Task: estimate the r²SCAN+rVV10 result for a (100)-oriented surface of intermetallic Rh4CuIn5 [P4/m].
Answer: surface energy σ 1.47 J m-2

Task: estimate the r2SCAN result for the (010) surface of NaGaO2 [Pna21].
Answer: surface energy σ 1.25 J m-2